Computed values

β-trisilicon tetranitride, Ta_i defect, charge +1, spin 1, about S6 symmetry, nucleus: N with 3 Si at 1.71 to 1.73 Å, 4.46 Å from the atom with the most spin, mean of 6 alike by PBEsol on HSE06 geometries → isotropic hyperfine parameter A_iso of ¹⁴N 0.60 MHz, b(¹⁴N) in A∥ = a + 2b 0.11 MHz, ¹⁴N quadrupole coupling constant e²qQ/h -2.24 MHz, Voronoi spin population of the atom 0.002 electrons
amorphous InGaZnO_x (In/Ga/Zn molar ratio 3/1/1), O atom (bonded to 4 In; 3.21 Å from the defect) at an O vacancy (charge +2; the missing O was bonded to 2 In, 1 Ga and 1 Zn; nearest metals Zn at 2.1 Å, In at 2.4 Å, Ga at 2.5 Å, In at 2.7 Å and Zn at 3.3 Å) by r2SCAN (remark: not checked against measurements; a learned potential made the glass; includes a lasting rearrangement of the glass; without the cell's charged background, about 0.2 eV higher per unit of positive charge; with the core hole its sign may differ) → initial-state O 1s core-level binding energy shift relative to the O average in the defect-free film 0.35 eV, initial-state O 1s core-level shift (CLS) from the same atom's binding energy in the pristine structure 0.17 eV
surface-methylated a-SiO2 mimicking SiOCH (per nm²: 2.8 Si-CH3, 1.4 OH) with O-MoOF3* grafted by reaction of MoOF4 at O-H* (byproduct HF), reaction MoOF3* + H2 → MoHOF2* + HF, 1.45 nm² supercell, gas pressure 10 Pa by transition-state theory on r2SCAN+rVV10 (remark: not checked against measurements; one patch of a glass that a learned potential made; the reference surface relaxed to a lower form; the slab may have a lower form) → Arrhenius activation energy of the surface reaction starting from the adsorbed state at 250 °C 1.49 eV, log10(ν / s⁻¹) of the reaction out of the adsorbed state at 250 °C 11.3, log10[k(250 °C)/s⁻¹] for the adsorbed precursor state reacting -3.1, log10(k_−1/s⁻¹) for the reverse step at 250 °C 6.0, Arrhenius activation energy for product desorption into the gas phase at 250 °C 0.59 eV, log10 of the prefactor of desorption of the gaseous product in s⁻¹ at 250 °C 15.7
Au2/Cu(111), best structure from the search, no reaction with the substrate by r2SCAN+rVV10 (remark: this method missed its lab check) → binding energy per atom relative to isolated adatoms (positive = bound) 0.04 eV, energy to remove one atom from the cluster as an isolated adatom 0.08 eV, formation energy per atom relative to the bulk metal 0.32 eV, cluster binding energy per atom with respect to atoms in vacuum (> 0 if bound) 3.50 eV
[In(C6H8N3O2)(H2O)3]2+ cation in aqueous media, octahedral, singlet, ligand bound by 1 amine N, 1 carboxyl O and 1 ring N, protonated at ring N; ligand, in any protonation state: L-histidinate by B3LYP-D4/C-PCM with no outer waters → harmonic wavenumber of the highest-frequency mode 3795 cm⁻¹
reaction Ir(MeCp)(chd)(g) + 9/4 CH3OH(g) → Ir(s) + 6 C2H4(g) + 9/4 CO(g), chd: 1,3-cyclohexadiene by ωB97M(2) with measured sublimation enthalpies (remark: the same calculation in ωB97M-V missed its lab check) → change in enthalpy on reaction, ΔH, at 298 K 4.06 eV
freestanding (111)-oriented HfO2 thin film 5 cation layers thick, cut from the ferroelectric orthorhombic Pca2_1 phase, polar axis ∥ c, uncapped, with in-plane lattice relaxation, areas quoted as cut by one-shot HSE06 on r2SCAN+rVV10 orbitals and geometries (remark: not checked against measurements; the k-mesh can miss a band edge) → electron affinity from the bulk CBM at the positive polar surface 0.70 eV, electron affinity (EA) based on the bulk conduction band edge, on the face with negative polarisation charge 3.10 eV
bare amorphous InGaZnO4, surface Zn atom (bonded to 3 O, and to N of the adsorbate; 1.5 Å below the adsorbate-free surface's top heavy atom; one of 2 alike) beside intact adsorbed SiMe2(NMe2)2, coverage 0.86 per nm² by HSE06 ΔSCF on r2SCAN+rVV10 geometries (remark: its lab check passed, but had no case like this; one small patch, and a learned potential made the glass; its calibration, in a metal, may not carry over) → Zn 2p3/2 core-level binding energy (CLBE, from the surface's pre-adsorption vacuum level, aligned to one measured peak) 1027.62 eV
single ruthenium adatom at the Mg-substituted A step (square microfacet) of Ru(0001), Mg in every third edge site by RPBE (remark: the same calculation in r2SCAN+rVV10 missed its lab check on metal adatoms; the adatom is metastable, as it's lower once it enters or rearranges the surface; the added element's arrangement is assumed) → E_ads(step foot) relative to the gas-phase atom (negative = exothermic) -5.753 eV
tetragonal rutile tin(IV) oxide, Ca_Sn defect by HSE06 (remark: a charge may not be stable; the host's gap may be too narrow) → acceptor level (0/-1) above Ev 0.86 eV, acceptor level (0/-1) below Ec 2.00 eV, double acceptor level (-1/-2) above Ev 1.09 eV, double acceptor level (-1/-2) below Ec 1.77 eV
a-Si:H (10% H, H12Si108 cell), one NH3 molecule, one amorphous cell, at the diffusion path's bottleneck, nearest atom 1.01 Å from its center in the gas-free matrix, minimum penetrant–matrix distance N–Si 1.89 Å by transition-state theory on r2SCAN+rVV10 (remark: not checked against measurements; a learned potential made the glass; bonds of the glass change; may hold only below about 10^-5 Pa; for the intact gas, which may also react with the glass; the gas only turns or shifts at the saddle; the barrier is only a lower bound for its path; a lower path may be missing; the top is approximate, as no saddle converged; uncertain by an order of magnitude or more; a real film may be far more permeable) → log₁₀ gas permeability in mol·m/(m²·s·Pa), that cell, dilute limit, 25 °C -87.1
H-covered AlN(0001) surface with (2×2) periodicity and N adatoms, reaction SiH4(g) + H* → SiH3* + H2(g) (exchange with a surface group; the molecule's H atom bonds to the surface group's H atom, and the rest of the molecule stays on the surface) at a surface N adatom, 1.00 nm² slab cell by rev-vdW-DF2//r2SCAN+rVV10 (remark: not checked against measurements) → reactant adsorption energy (negative if bound) -0.23 eV
180° domain wall on (010) in polar orthorhombic (Pca21) ZrO2, unflipped tetragonal pattern, in-register polar layers, under -1.5% (a) and 0% (b) strain orthogonal to the polar axis by r2SCAN (remark: not checked against measurements) → EDW 278.7 mJ/m², coherent domain-wall motion barrier per step, with O kept in its cation tetrahedron 38.6 mJ/m², difference in polarization between the two sides of the wall, O staying in its cation tetrahedron 108.4 μC cm⁻²
amorphous HfO2 on amorphous Al2O3, O atom (bonded to 3 Hf at 2.06 to 2.22 Å; 3.3 Å from the defect's centre; 2.6 Å into the amorphous HfO2 from the interface) at an O vacancy (charge +2; 0.3 Å into the amorphous Al2O3 from the interface) in a stack by PBEsol ΔSCF on HSE06 geometries (remark: atoms' shifts narrowly missed their lab check; one small model of the interface; includes a wider rearrangement of the stack; atoms move off their sites; the defect has rebonded away from its first site) → core-hole relaxation contribution to the O 1s chemical shift vs. the defect-free a-HfO2 interior average 0.01 eV
gas-phase dissociation Ru(NMe2)2⁻ → Ru(NMe2) + NMe2⁻ by ωB97M-V//ωB97X-D3(BJ) (remark: not checked against measurements; a ground state's spin is unsure) → ΔE_diss(0 K) 3.30 eV
chlorine-passivated Si(100)-2×1 surface with one chlorine atom on each dimer atom, etch step (*Si)2(*SiCl)Si• + CF4(g) → (*Si)2(*SiCl)SiF + CF3(g) (the dangling bond taking F from CF4), periodic slab with a lateral area of 1.18 nm² by r2SCAN+rVV10 → Si-F distance at the transition state (a bond that the reaction forms) 1.95 Å, scissile F–C bond length in the transition structure 1.71 Å, lower limit of the transition-state imaginary vibrational frequency 649 cm⁻¹